hybrid DFT (HSE06) run on N_Si in the vicinity of the SiO2/Si(001) interface, 1.4 Å on the Si side of interface 2, site bonded to 4 Si atoms (remark: one site in one model; this method missed its lab check) finished: vertical level above valence band of Si (charge +1 to 0) = 0.36 eV, relaxation energy after the vertical transition (charge +1 to 0) = 0.19 eV, vertical level above valence band of Si (charge 0 to +1) = -0.08 eV, relaxation energy after the vertical transition (charge 0 to +1) = 0.25 eV, mass-weighted displacement ΔQ between the charge states (+1/0) = 2.0 amu^½ Å